Crystal & Space group & System & Functional & Remark & Result \\
\hline
chalcopyrite zinc germanium dinitride(110) surface & - & 8.0 Å film & SOGGA & - & ionization energy 5.66 eV \\
Sn$_2$SSe$_3$ & P$\bar{1}$ & - & rev-vdW-DF2 & - & computed minimum direct band gap 0.307 eV \\
Ta$_6$PtSn & Pm$\bar{3}$ & - & r²SCAN & - & near-Fermi-level density of states (DOS, window half-width ≈ 0.4 eV) 1.058 states/eV per atom \\
Tl$_4$InBr$_5$(110) surface & I4/m & 7.3 Å film & vdW-DF2 & doubtful: it includes the strain energy of another functional's geometry & surface energy γ 0.23 J/m2 \\